Calculations on the ligand transfer Cl* + Al(CH3)3 → CH3* + AlCl(CH3)2, which hands CH3 to a top La atom (originally bonded to 8 Cl) on LaCl3(10-10) (1.96 nm² cell) with transition-state theory on HSE06-D3(BJ)//r2SCAN+rVV10 (remark: r2SCAN+rVV10 missed its lab check on barriers; a lower path may exist; the products lie above the transition state) yield a log10 of the rate in s⁻¹ at which a free site reacts over the barrier with the gas at 1 Torr, 150 °C of -6.5, a log10 of the rate in s⁻¹ at which a free site reacts over the barrier with the gas at 1 Torr, 250 °C of -5.5, a log10 of the rate in s⁻¹ at which a free site reacts over the barrier with the gas at 1 Torr, 350 °C of -4.7, a log10 of the rate constant (s⁻¹) from the adsorbed state at 150 °C of -4.7, a log10 of the rate constant (s⁻¹) from the adsorbed state at 250 °C of -1.4 and a log10 of the rate constant (s⁻¹) from the adsorbed state at 350 °C of 0.8.
With DFT (r2SCAN), we obtain for a Ga atom (bonded to 4 O; 3.66 Å from the defect) at an O vacancy holding one H (charge +1; as H on metal; the missing O was bonded to 3 Ga; nearest metals Ga at 1.7 Å, Ga at 2.0 Å, Ga at 2.3 Å, Ga at 3.3 Å and In at 3.5 Å) in amorphous In-Ga mixed oxide with a molar In-to-Ga ratio of 1:1 (remark: such values missed their lab check; a learned potential made the glass) a quadrupole interaction constant C_Q of the ⁷¹Ga nucleus of 13.0 MHz and an electric field gradient asymmetry parameter of 0.85.
Calculations on a C atom (bonded to 3 H and N; one of 4 alike) of intact adsorbed SiMe2(NMe2)2 on clean Pd(111) (surface concentration Γ = 0.95 nm⁻²) with PBEsol ΔSCF on r2SCAN+rVV10 geometries (remark: its lab check passed, but had no case like this) yield a C 1s binding energy (referenced to the Fermi level, calibrated to one measured line) of 285.31 eV.
Calculations on B adsorbed on Cu(110) (B at 1.8 at./nm², strongest binding site) with r2SCAN+rVV10 on rescaled rev-vdW-DF2 geometries (remark: the same calculation in rev-vdW-DF2 missed its lab check on pure metals) yield an Ead of B with μ_B = E(BH₃) − (3/2) E(H₂) (gas-phase molecules, negative if exothermic) of 0.03 eV.